First-principles data

[Boltzmann equation in r2SCAN+rVV10] Ag2MgSiSe4 (space group I-42m): coherence fraction κC/(κP + κC) at 300 K from r2SCAN BTE calculations = 27.11 %, lattice thermal conductivity anisotropy ratio κ_max/κ_min at 300 K (BTE, r2SCAN) = 1.62, r2SCAN BTE phonon thermal conductivity κph in the direction of poorest heat conduction at 300 K = 0.46 W/m·K, average relative linewidth ⟨Γ/ω⟩ at 300 K from the r2SCAN phonon Boltzmann equation = 7.98 %, lattice thermal conductivity (κxx + κyy + κzz)/3 at 300 K (r2SCAN, BTE) = 0.65 W/m·K